Compound, Symmetry, Case, Functional, Remark, Result
pristine Ir(111), -, "ordered monolayer of the carboxylic acid C12H24O3 (R-COOH → RCOO* + ½ H2, R = 11-hydroxyundecyl), surface density 4.49 molecules per nm², 2 in each cell", BEEF-vdW on rev-vdW-DF2 geometries, not checked against measurements; a thicker slab probably binds a little more strongly, "reaction energy per molecule (from the uncoated surface and the gas, negative if favourable) -1.13 eV"
reaction Rh(MeCp)(chd)* → Rh(cyclo[C(CH2)CHCHCHCH])(chd)* + H* on Rh(211) precovered with 1.7 (MeCp) per nm², -, "1.78 nm² cell, chd: 1,3-cyclohexadiene", rev-vdW-DF2, the layer has a lower arrangement that the search missed, C-H distance in the transition state (breaking bond) 1.48 Å; magnitude of the transition state's imaginary frequency (rigid slab) 961 cm-1; net Bader charge on the adsorbate in the transition state -0.07 e; zero-point correction to the forward barrier -0.18 eV
bare Mo(110) surface, -, "band of the rock of CH3 bonded to three Mo (the lower in wavenumber of 2 such; one mode per cell) at the reacting site after the step OMe* → O* + CH3* (earlier: OMe is adsorbed alone), A_cell = 1.1 nm²", rev-vdW-DF2, such values missed their lab check in r2SCAN+rVV10; the product may have lower forms, harmonic wavenumber 504 cm-1
wurtzite AlN, P63mc, "S on N's site next to Zr on Al's site, charge -1, spin 1/2, about C1 symmetry, nucleus: Al with 3 N at 1.85 to 1.87 Å and 1 S at 2.18 Å, 3.77 Å from the atom with the most spin", DD-PBE0 on HSE06 geometries, the ground state is unsure; the isotropic part lacks core polarization, isotropic ²⁷Al hyperfine coupling a 20.8 MHz; axial ²⁷Al hyperfine coupling b (A∥ = a + 2b) 1.97 MHz